Computed values

formula, symmetry, expt., theory, result
BaIr5B3, C2, -, r2SCAN meta-GGA, mass density 13.67 g/cm³; formation energy ΔEcp relative to the most competing phases 15 meV atom⁻¹; crystal binding energy relative to isolated atoms 6.64 eV atom⁻¹; density of states at the Fermi energy 0.32 per eV per atom
ScGa3O6, P-1, -, r2SCAN meta-GGA, mass density 5.23 g/cm³; formation energy ΔEcp relative to the most competing phases 14 meV atom⁻¹; crystal binding energy relative to isolated atoms 5.47 eV atom⁻¹
CaScCF, #129, -, r2SCAN meta-GGA, mass density 2.57 g/cm³; formation energy ΔEcp relative to the most competing phases 154 meV atom⁻¹; crystal binding energy relative to isolated atoms 5.40 eV atom⁻¹
MgNb2N4, #227, -, r2SCAN meta-GGA, mass density 5.19 g/cm³; formation energy ΔEcp relative to the most competing phases 82 meV atom⁻¹; crystal binding energy relative to isolated atoms 5.92 eV atom⁻¹
TiRuS3, #11, -, r2SCAN+rVV10, mass density 4.93 g/cm³; formation energy ΔEcp relative to the most competing phases 19 meV atom⁻¹; crystal binding energy relative to isolated atoms 5.32 eV atom⁻¹
YSi5, R-3m, -, r2SCAN meta-GGA, mass density 3.08 g/cm³; formation energy ΔEcp relative to the most competing phases 57 meV atom⁻¹; crystal binding energy relative to isolated atoms 4.84 eV atom⁻¹; density of states at the Fermi energy 0.20 per eV per atom
LiNb2O5, #63, -, r2SCAN meta-GGA, mass density 4.52 g/cm³; formation energy ΔEcp relative to the most competing phases 50 meV atom⁻¹; crystal binding energy relative to isolated atoms 6.33 eV atom⁻¹; density of states at the Fermi energy 0.14 per eV per atom
Ag2InSbO6, Cccm, -, r2SCAN+rVV10, mass density 7.11 g/cm³; formation energy ΔEcp relative to the most competing phases 79 meV atom⁻¹; crystal binding energy relative to isolated atoms 3.96 eV atom⁻¹; density of states at the Fermi energy 0.38 per eV per atom
Mn4SnTe2, #139, -, r2SCAN+rVV10, mass density 5.49 g/cm³; formation energy ΔEcp relative to the most competing phases 79 meV atom⁻¹; crystal binding energy relative to isolated atoms 3.47 eV atom⁻¹
Nb2Mn2Fe2Si5, #72, -, r2SCAN meta-GGA, mass density 6.40 g/cm³; formation energy ΔEcp relative to the most competing phases 27 meV atom⁻¹; crystal binding energy relative to isolated atoms 5.18 eV atom⁻¹; density of states at the Fermi energy 0.43 per eV per atom
NbVSe6, #6, -, r2SCAN+rVV10, mass density 6.10 g/cm³; formation energy ΔEcp relative to the most competing phases 40 meV atom⁻¹; crystal binding energy relative to isolated atoms 4.18 eV atom⁻¹; density of states at the Fermi energy 0.25 per eV per atom
BaZnW2Te6, #12, -, r2SCAN meta-GGA, mass density 6.98 g/cm³; formation energy ΔEcp relative to the most competing phases 75 meV atom⁻¹; crystal binding energy relative to isolated atoms 3.84 eV atom⁻¹; density of states at the Fermi energy 0.15 per eV per atom
CaZnUO5, #62, -, r2SCAN meta-GGA, mass density 5.60 g/cm³; formation energy ΔEcp relative to the most competing phases 146 meV atom⁻¹; crystal binding energy relative to isolated atoms 5.77 eV atom⁻¹
V3Fe5Zn2, #123, -, r2SCAN meta-GGA, mass density 7.34 g/cm³; formation energy ΔEcp relative to the most competing phases 24 meV atom⁻¹; crystal binding energy relative to isolated atoms 4.12 eV atom⁻¹; density of states at the Fermi energy 0.40 per eV per atom
V7Mn8Si, #221, -, r2SCAN meta-GGA, mass density 6.50 g/cm³; formation energy ΔEcp relative to the most competing phases 10 meV atom⁻¹; crystal binding energy relative to isolated atoms 4.22 eV atom⁻¹; density of states at the Fermi energy 0.46 per eV per atom
LuGaO, #129, -, r2SCAN meta-GGA, mass density 8.12 g/cm³; formation energy ΔEcp relative to the most competing phases 116 meV atom⁻¹; crystal binding energy relative to isolated atoms 5.59 eV atom⁻¹; density of states at the Fermi energy 0.33 per eV per atom
Al5N4, #8, -, r2SCAN meta-GGA, mass density 3.15 g/cm³; formation energy ΔEcp relative to the most competing phases 43 meV atom⁻¹; crystal binding energy relative to isolated atoms 5.53 eV atom⁻¹; density of states at the Fermi energy 0.05 per eV per atom
Cs4Mn3(AsF6)F9, Pmmn, -, r2SCAN+U, mass density 4.03 g/cm³; formation energy ΔEcp relative to the most competing phases 49 meV atom⁻¹
YIn3N4, #55, -, r2SCAN meta-GGA, mass density 7.10 g/cm³; formation energy ΔEcp relative to the most competing phases 234 meV atom⁻¹; crystal binding energy relative to isolated atoms 4.14 eV atom⁻¹
Pr2Cd3Sb4, #36, -, r2SCAN+rVV10, mass density 7.45 g/cm³; formation energy ΔEcp relative to the most competing phases 16 meV atom⁻¹; density of states at the Fermi energy 0.30 per eV per atom
CuHfO3, #4, -, r2SCAN meta-GGA, mass density 8.31 g/cm³; formation energy ΔEcp relative to the most competing phases 56 meV atom⁻¹; crystal binding energy relative to isolated atoms 6.29 eV atom⁻¹
BaAg2MnO6, #11, -, r2SCAN meta-GGA, mass density 5.00 g/cm³; formation energy ΔEcp relative to the most competing phases 114 meV atom⁻¹; crystal binding energy relative to isolated atoms 4.08 eV atom⁻¹
Cu3Mn4VTe8, #111, -, r2SCAN+rVV10, mass density 5.83 g/cm³; formation energy ΔEcp relative to the most competing phases 43 meV atom⁻¹; crystal binding energy relative to isolated atoms 3.58 eV atom⁻¹
rhombohedral cuprous ferrite, -, density = 5.41 g/cm³ (delafossite), r2SCAN+U, mass density 5.50 g/cm³